With r2SCAN's bands fitted to HSE06's (with spin-orbit coupling), we obtain for Sr2HgAs2 (Cmc21, #36) a bandgap of the input band structure (HSE06 with SOC) of 0.65 eV. Calculations on Fe2ZnGa4Ge (Pnnm, #58) (temperature: 600, bands: hse06, carriers: holes, doping: 19) with strained cells' stresses (r2SCAN) yield a longitudinal modulus M passed to AMSET of 213 GPa. Calculations on GaTeBr (Pmn21) with r2SCAN yield a r2SCAN λep at 0.05 e⁻/atom doping of 1.12, an ω_log (r2SCAN, electron doping of 0.05 e/atom) of 7.6 meV, a superconducting critical temperature Tc at an electron doping of 0.05 per atom (anisotropic theory, r2SCAN) of 7.7 K and a r2SCAN superconducting transition temperature at a doping of 0.05 electrons per atom of 7.7 K. With r2SCAN, we obtain for Zn2SiTe4 (I-4) a formation energy per atom of -0.35 eV/atom.